{"compound": "NiIn2GeO6", "space_group": "R3", "method": "hybrid DFT (HSE06)", "high-frequency dielectric constant": 4.17, "refractive index n": 2.04, "optical anisotropy Δn": 0.051, "optical reflectivity at photon energies below Eg": 0.117, "electronic dipole polarizability [Å³ per formula unit]": 13.5}
{"compound": "CaMgGe", "space_group": "No. 62", "method": "DFT (r2SCAN)", "rms displacement u_rms of Ca along [100] at T = 298 K [Å]": 0.097, "rms displacement of Ca along the b axis at 298 K [Å]": 0.103, "Ca c-axis RMS displacement at 298 K [Å]": 0.099, "rms displacement u_rms of Mg along [100] at T = 298 K [Å]": 0.102, "rms displacement of Mg along the b axis at 298 K [Å]": 0.096, "Mg c-axis RMS displacement at 298 K [Å]": 0.098}
{"compound": "chalcopyrite BeGeAs2", "method": "DFT (r2SCAN)", "εs": 12}
{"compound": "SrCuCrS3", "space_group": "No. 63", "method": "DFT (r2SCAN)", "arithmetic mean of the phonon frequencies [cm⁻¹]": 194, "Debye temperature from the mean lattice vibrational frequency [K]": 372, "largest phonon DOS gap [cm⁻¹]": 0, "ZPE [meV atom⁻¹]": 36.0, "isochoric specific heat capacity (298 K) [J/(g K)]": 0.460}
{"compound": "YBi2O4I", "space_group": "No. 123", "method": "DFT (r2SCAN)", "position of the strongest infrared absorption band [cm⁻¹]": 266, "absolute infrared intensity of the most intense band [km/mol]": 4821, "sum of infrared (IR) band intensities [km/mol]": 7799, "highest polar LO phonon frequency [cm⁻¹]": 527}
{"compound": "ZnCr2F12", "space_group": "No. 2", "method": "r²SCAN+U+rVV10 and HSE06", "highest polar LO phonon frequency [cm⁻¹]": 807}
{"compound": "SiS", "space_group": "No. 36", "method": "r²SCAN and r²SCAN+rVV10", "high-frequency dielectric constant": 7.10, "ionic contribution to the dielectric constant": 2.36, "refractive index n": 2.66, "optical anisotropy Δn": 0.985, "optical reflectivity at photon energies below Eg": 0.206, "electronic dipole polarizability [Å³ per formula unit]": 7.09}
{"compound": "SrSe2F10", "space_group": "No. 15", "method": "r²SCAN+rVV10", "remark": "without LO-TO splitting", "top zone-centre optical mode [cm⁻¹]": 658}
{"compound": "delta′-SrSiO3", "method": "DFT (r2SCAN)", "Sr-projected ⟨ωph⟩ [cm⁻¹]": 137, "Si-projected ⟨ωph⟩ [cm⁻¹]": 590, "O-projected ⟨ωph⟩ [cm⁻¹]": 479}
{"compound": "FeB-type TiSi", "space_group": "No. 62", "method": "DFT (r2SCAN)", "maximum phonon energy [meV]": 58}
{"compound": "cristobalite-type BAsO4", "space_group": "No. 82", "method": "DFT (r2SCAN)", "largest longitudinal component of the piezoelectric stress tensor in any direction [C/m2]": 0.36, "effective d33 along the optimum direction [pC/N]": 3.4, "max. shear d coefficient [pC/N]": 11.7, "magnitude of the piezoelectric charge constant under hydrostatic pressure [pC/N]": 0.0, "max. longitudinal piezo voltage constant g [mV m/N]": 67.2, "maximum k_t² [%]": 1.9}
{"compound": "Cu2CdSnTe3Se", "space_group": "No. 8", "method": "r²SCAN+rVV10", "E_hull [meV atom⁻¹]": 25, "atomization energy per atom [eV/atom]": 3.19, "theoretical density [g/cm^3]": 6.02, "SOC-corrected formation energy [eV/atom]": -0.277}